Q: What does HSE06 give for Sr4Hf3O10 (I4/mmm)?
A: The calculated band gap is 5.3 eV.

Q: What does r2SCAN give for the (011) surface plane of orthorhombic K$_{2}$PdS$_{2}$ (Immm, #71)?
A: The surface energy is 0.3 J/m².

Q: What does r2SCAN+rVV10 give for SnNb2O6 (C2/c)?
A: The density is 5.74 g/cm³, the energy above competing phases is -34 meV/atom and the cohesive energy is 6.40 eV/atom.

Task: estimate the HSE06 result for cubic SrPb$_{15}$Se$_{16}$ (Im$\bar{3}$m, #229).
Answer: calculated band gap 0.8 eV